Simulation summary

Crystal  Symmetry  System  Theory  Remark  Result
BaPtGe3  I4mm  (100) surface, 4.6-Å-thick slab  HSE06  -  calculated band gap 0.00 eV
SrPdSb  I41md  point defect La_Sr, 1 in every 10 substituted  r2SCAN+D3(BJ)  -  density of states within about 0.4 eV of the Fermi level 0.405 states/eV per atom
TlGaF6  R-3  Si substituting for Ga, 1 in 4  PBEsol  -  calculated widest gap near the Fermi level 2.862 eV; calculated gap between filled and empty levels 0.000 eV
CoNi2Cu5  Pm  -  r²SCAN  -  lattice constant a 4.341 Å; lattice constant b 2.487 Å; lattice constant c 8.362 Å
Ba2HgAsP  Cmc21  -  MACE-MPA-0 (machine-learned potential)  -  volume 32.4 Å³/atom
Au5Ag4Al  P4/mmm  point defect Hg_Al, 1 in every 4 substituted  PET-OMat-S (machine-learned potential)  -  substitution energy 1.58 eV
TiPt3Ag2  P2/m  -  r²SCAN  -  volume 15.7 Å³/atom
Mg3BN3  P63/mmc  point defect Pt_Mg (3-fold site), 1 in every 24 substituted  MACE-MPA-0 (machine-learned potential)  -  substitution energy 3.09 eV
Ti5Al2C3 MAX phase  -  -  r²SCAN  -  density of states within about 0.4 eV of the Fermi level 0.322 states/eV per atom
NbWMoS6  P3m1  point defect Sb_S (site 1 of 6), 1 in every 24 substituted  r2SCAN+SOC  -  density of states within about 0.4 eV of the Fermi level 0.216 states/eV per atom
Ti2Pt3  Cmcm  -  vdW-DF-cx  -  density of states within about 0.2 eV of the Fermi level 0.643 states/eV per atom
Ru3RhAl8  Immm  -  r²SCAN  -  formation energy -0.76 eV/atom
V4InC2As  P-6m2  point defect Cr_V (site 2 of 2), 1 in every 16 substituted  PBEsol  -  density of states within about 0.4 eV of the Fermi level 0.642 states/eV per atom
NpI3  P63/m  -  HISS  not the ground state  calculated band gap 3.17 eV
Hg6SSe2Te3  P1  P substituting for Te (site 1 of 3), 1 in 9  r2SCAN+SOC  doubtful: it includes the strain energy of another functional's geometry  substitution energy 0.88 eV
GeSi15  R3  neutral Si vacancy (site 6 of 7), 32-atom cell, Si-rich  LAK  doubtful: it includes the strain energy of another functional's geometry  formation energy 2.56 eV
Ti3Si2  P4/mbm  -  HSE06  -  density of states within about 0.4 eV of the Fermi level 0.539 states/eV per atom
α-Na3AlF6  -  point defect Pb_Al, 1 in every 4 substituted  BEEF-vdW  -  net spin moment of the cell 1.003 μB; largest spin moment on one atom 0.339 μB
BaCuBSe3  C2/m  (001) surface, 14.1-Å-thick slab  HSE06  -  ionization potential 4.88 eV
Pb3O4  P42/mbc  Rh substituting for Pb (6-fold site), 1 in 12  r2SCAN+rVV10  -  net spin moment of the cell 1 μB; largest spin moment on one atom 0.526 μB
BaPb3  R-3m  (0001) surface, 14.2-Å-thick slab  LDA  doubtful: it includes the strain energy of another functional's geometry  surface energy 0.48 J/m2
CaYZn4  Immm  (100) surface, 4.4-Å-thick slab  PBEsol  -  surface energy 1.06 J/m2
Fe3C  P6322  neutral point defect V_Fe, periodic cell with 24 atoms  r²SCAN  -  density of states within about 0.4 eV of the Fermi level 0.589 states/eV per atom; spin polarisation near the Fermi level -47.58 %; net spin moment of the cell 40.31 μB; largest spin moment on one atom 2.510 μB
GaAl6P6Sb  Cm  point defect In_Al (site 4 of 6), 1 in every 18 substituted  r²SCAN  -  lattice constant a 6.822 Å; lattice constant b 3.939 Å; lattice constant c 22.80 Å; mean distance from the doped site to its 4 nearest neighbours 2.638 Å; change in volume per atom 0.825 %